Simulation summary

RuBr3 (ruthenium tribromide) (No. 193)
functional: r²SCAN+rVV10
remark: may be too low, without LO-TO splitting
maximum phonon frequency: 257 cm⁻¹

CaAg2Te2 (No. 164), hole-type charge carriers
functional: r²SCAN+SOC
900 K Seebeck coefficient when doped to 1e+18 carriers per cubic centimeter: 617 μV/K
900 K Seebeck coefficient when doped to 1e+19 carriers per cubic centimeter: 422 μV/K
900 K Seebeck coefficient when doped to 1e+20 carriers per cubic centimeter: 241 μV/K
900 K Seebeck coefficient when doped to 1e+21 carriers per cubic centimeter: 91 μV/K

Co3InSnS2 (R-3m)
functional: r²SCAN
phonon-induced slope of Eg(T) at 300 K without thermal expansion: -0.17 meV/K
band gap ZPR at fixed lattice parameters: -31 meV
phonon-induced band gap shift at 300 K (fixed lattice, including zero-point motion): -67 meV

CaWO4 (I41/a), at 600 K
functional: r²SCAN
lattice thermal conductivity κL in the a direction: 1.7 W m-1 K-1
κL,b: 1.7 W m-1 K-1
κ_lat (c axis): 1.7 W m-1 K-1

Zn2In2O5 (No. 160)
functional: r²SCAN
max. EO coefficient rij: 1.52 pm/V
maximum n³r: 13.9 pm/V
largest n³r divided by the dielectric constant along the field: 0.71 pm/V

NaSr2IO6 (P21/c), electrons
functional: r²SCAN+SOC
900 K Seebeck coefficient when doped to 1e+18 carriers per cubic centimeter: -582 μV/K
900 K Seebeck coefficient when doped to 1e+19 carriers per cubic centimeter: -384 μV/K
900 K Seebeck coefficient when doped to 1e+20 carriers per cubic centimeter: -197 μV/K
900 K Seebeck coefficient when doped to 1e+21 carriers per cubic centimeter: -60 μV/K

TiGeTe6 (No. 12), conduction electrons
functional: HSE06+SOC
maximum power factor divided by relaxation time at 300 K: 19 ×10¹⁰ W/(m K² s)
maximum power factor divided by relaxation time at 600 K: 36 ×10¹⁰ W/(m K² s)
maximum power factor divided by relaxation time at 900 K: 41 ×10¹⁰ W/(m K² s)

Cs3Ho2Br9 (No. 167)
functional: r²SCAN+rVV10
remark: without LO-TO splitting
highest phonon wavenumber at q = 0 (without LO–TO splitting): 199 cm⁻¹

Sr3W2O9 (No. 167), hole-type charge carriers
functional: HSE06+SOC
maximum power factor divided by relaxation time at 300 K: 6.7 ×10¹⁰ W/(m K² s)
maximum power factor divided by relaxation time at 600 K: 11 ×10¹⁰ W/(m K² s)
maximum power factor divided by relaxation time at 900 K: 12 ×10¹⁰ W/(m K² s)

BaSrMgSb2 (Cmc21)
functional: r²SCAN and r²SCAN+rVV10
highest polar LO phonon frequency: 261 cm⁻¹

anti-Ruddlesden–Popper Ba4As2O (I4/mmm)
functional: r²SCAN+rVV10 and r²SCAN
average high-frequency dielectric constant ε∞: 7.67

CdGeAsP (No. 9)
functional: r²SCAN
minimum germanium–phosphorus bond distance d_min: 2.34 Å
minimum germanium–arsenic bond distance d_min: 2.43 Å
minimum cadmium–phosphorus bond distance d_min: 2.56 Å

BaHfGe2O7 (C2)
functional: r²SCAN
max. EO coefficient rij: 2.63 pm/V
maximum n³r: 16.7 pm/V
largest n³r divided by the dielectric constant along the field: 1.50 pm/V

tetragonal strontium magnesium tungstate
functional: r²SCAN
band center of the strongest IR absorption: 295 cm⁻¹
intensity of the strongest infrared line: 2844 km/mol
summed IR intensity ΣI_IR: 9442 km/mol
highest polar LO phonon frequency: 766 cm⁻¹

PbTi2O6 (C2/m), electrons
functional: r²SCAN+SOC
600 K Seebeck coefficient when doped to 1e+18 carriers per cubic centimeter: -570 μV/K
600 K Seebeck coefficient when doped to 1e+19 carriers per cubic centimeter: -373 μV/K
600 K Seebeck coefficient when doped to 1e+20 carriers per cubic centimeter: -194 μV/K
600 K Seebeck coefficient when doped to 1e+21 carriers per cubic centimeter: -76 μV/K

Ir (P63/mmc)
functional: r²SCAN
Tc assuming an effective Coulomb repulsion μ* of 0.10: 2.1 K
Tc assuming an effective Coulomb repulsion μ* of 0.16: 0.61 K